{"compound": "PbPa2MoO8", "space_group": "Cmmm", "method": "r2SCAN", "mean Bader basin volume V_Bader of Pb [Å³]": 20.3, "mean Bader basin volume V_Bader of Pa [Å³]": 16.5, "mean Bader basin volume V_Bader of Mo [Å³]": 11.1, "mean Bader basin volume V_Bader of O [Å³]": 14.4}
{"compound": "La2Mg4RhCu", "space_group": "Amm2", "method": "r2SCAN", "optical reflectivity R at 450 nm [%]": 58, "optical reflectivity R at 550 nm [%]": 60, "optical reflectivity R at 633 nm [%]": 60, "optical reflectivity R at 650 nm [%]": 60}
{"compound": "LuOsB2", "space_group": "Pnma", "method": "r2SCAN", "CIELAB lightness L*": 75, "CIE a*": 2, "CIELAB yellow-blue coordinate b*": 2, "CIELAB chroma C*": 3}
{"compound": "Ba₂MgPd₃Sb₄ (barium magnesium palladium antimonide)", "space_group": "P4̄m2", "method": "HSE06", "calculated band gap in the presence of spin-orbit coupling [eV]": 0.00}
{"compound": "Sc-W-Ru compound Sc₂WRu₃", "space_group": "Cmmm", "method": "r2SCAN", "interband contribution to ε_2 at 0.5 eV": 30, "interband contribution to ε_2 at 0.75 eV": 34, "interband contribution to ε_2 at 1 eV": 29, "interband contribution to ε_2 at 1.25 eV": 26, "interband contribution to ε_2 at 1.5 eV": 28, "interband contribution to ε_2 at 2 eV": 33}
{"compound": "CaCl₂·2H₂O", "space_group": "Pbcn", "method": "r2SCAN+rVV10 shifted to the HSE06 gap", "n_a(589 nm)": 1.60, "refractive index at 589 nm for light polarized along b": 1.61, "refractive index n_c at 589 nm": 1.61}
{"compound": "Ti₂AgC (titanium silver carbide)", "space_group": "R3̄m", "method": "r2SCAN", "d_NN(Ti–C) [Å]": 2.10, "d_NN(Ti–Ag) [Å]": 2.95}
{"compound": "RbYMo₂O₈ (rubidium yttrium molybdenum oxide)", "space_group": "P3̄m1", "method": "r2SCAN shifted to the HSE06 gap", "long-wavelength index of refraction": 1.78, "high-frequency dielectric constant": 3.16, "refractive index n (λ = 589 nm)": 1.81, "long-wavelength Δn": 0.043, "double refraction for 589 nm light": 0.044, "Abbe number": 31}
{"compound": "C₁₀H₁₁Br₂CuNO₅S", "space_group": "P1̄", "method": "HSE06", "calculated E_g [eV]": 2.9}
{"compound": "Sr₂NiRhGe₂ (strontium nickel rhodium germanide)", "space_group": "Ibam", "method": "r2SCAN+rVV10", "electronic DOS at the Fermi energy [per eV per atom]": 0.47}
{"compound": "Sr2Ag3Zn4Sn", "space_group": "P-4m2", "method": "r2SCAN", "CIELAB lightness L*": 88, "CIE a*": -5, "CIELAB yellow-blue coordinate b*": 7, "CIELAB chroma C*": 8}
{"compound": "La3Ga4Si6", "space_group": "P-3m1", "method": "r2SCAN", "E_f [eV per atom]": -0.5}
{"compound": "HfS₂Br₂", "space_group": "P1̄", "method": "r2SCAN with spin–orbit coupling", "spin splitting ΔE_VB [meV]": 0.00, "VB spin-splitting coefficient α [eV Å]": 0.00, "magnitude of the conduction-band spin splitting [meV]": 0.00, "linear spin-splitting coefficient of the conduction band [eV Å]": 0.00}
{"compound": "C₆H₁₂N₂NiO₆", "space_group": "P2₁", "method": "r2SCAN+U+rVV10", "V_zz at the Ni nucleus [×10²¹ V/m²]": 11.9, "EFG asymmetry (Ni)": 0.14, "absolute value of eQV_zz/h at the nickel nucleus [MHz]": 46.4, "highest ν_NQR(Ni) [MHz]": 23.3}
{"compound": "FeV2O4", "space_group": "I41/a", "method": "r2SCAN+U", "elastic shear modulus [GPa]": 57.0, "Young's modulus [GPa]": 155, "ν": 0.36, "crystallographic density D_x [g/cm3]": 4.83, "bulk modulus under hydrostatic loading [GPa]": 183, "A_U": 0.58, "measured": "FeV2O4 (spinel, Fd-3m): density = 4.89 g/cm³ (X-ray density)"}
{"compound": "Li₃RaAs₂ (lithium radium arsenide)", "space_group": "C2/m", "method": "r2SCAN shifted to the HSE06 gap", "refractive index at 589 nm for light polarized along b": 3.11, "real part of the refractive index at 589 nm with the electric field 9° off the a axis": 3.16, "refractive index at 589 nm nearly normal to the ab plane": 3.68}
{"compound": "La₂Ru₂Ga₂C (lanthanum ruthenium gallium carbide)", "space_group": "C2/m", "method": "r2SCAN", "interband contribution to ε_2 at 3 eV": 15, "interband contribution to ε_2 at 5 eV": 8.7}
{"compound": "hexagonal CuSe", "method": "r2SCAN", "interband contribution to ε_2 at 0.5 eV": 15, "interband contribution to ε_2 at 0.75 eV": 8.4, "interband contribution to ε_2 at 1 eV": 4.3, "interband contribution to ε_2 at 1.25 eV": 4.4, "interband contribution to ε_2 at 1.5 eV": 2.8, "interband contribution to ε_2 at 2 eV": 7.8}
{"compound": "C₁₅H₁₂N₄OS", "space_group": "P1̄", "method": "r2SCAN+rVV10", "d_NN(H–N) [Å]": 1.02, "d_NN(C–H) [Å]": 1.08, "d_NN(C–N) [Å]": 1.27, "d_NN(C–O) [Å]": 1.37, "shortest C–C distance [Å]": 1.38, "d_NN(C–S) [Å]": 1.74}
{"compound": "La₄AsN₂Te₂", "space_group": "C2/m", "method": "r2SCAN+rVV10", "elastic stiffness C46 [GPa]": 0.5}
{"compound": "RbAgS₂O₈", "space_group": "P1̄", "method": "r2SCAN", "V_zz at the Rb nucleus [×10²¹ V/m²]": -2.74, "EFG asymmetry (Rb)": 0.52, "absolute value of eQV_zz/h at the rubidium nucleus [MHz]": 8.83, "highest ν_NQR(Rb) [MHz]": 4.61, "V_zz at the Ag nucleus [×10²¹ V/m²]": -4.87, "EFG asymmetry (Ag)": 0.04}
{"compound": "CaGa₂Br₆ (calcium gallium bromide)", "space_group": "R3", "method": "r2SCAN+rVV10", "m*_DOS (electrons) [mₑ]": 1.3, "CB effective density of states at 300 K [per cm³]": 3.8e+19, "energy separation between the two lowest conduction bands [eV]": 0.95, "m_h [mₑ]": 4.0, "hole DOS effective mass [mₑ]": 8.6, "valence band effective density of states N_v at 300 K [per cm³]": 6.3e+20}
{"compound": "Ca(HSeO₃)₂·H₂O", "space_group": "P1̄", "method": "r2SCAN", "E_hull [meV/atom]": 0.0, "cohesive energy (E_coh) [eV per atom]": 3.95, "crystallographic density D_x [g/cm3]": 3.18}
{"compound": "La-Co-Ni compound La₃Co₂Ni₄", "space_group": "C2/m", "method": "r2SCAN", "mean Bader basin volume V_Bader of La [Å³]": 22.0, "mean Bader basin volume V_Bader of Co [Å³]": 17.8, "mean Bader basin volume V_Bader of Ni [Å³]": 18.4}